Computed values

1. an O vacancy near the interface of SiO2 on 4H-SiC(11-20), 4.7 Å into the amorphous SiO2 from interface 2, at a site bonded to 2 Si: r²SCAN (remark: one site in one model; a metastable level in HSE06; not converged with the cell's size; the same calculation in HSE06 missed its lab check) thermodynamic transition level ε(+2/+1) relative to the 4H-SiC valence band maximum 0.98 eV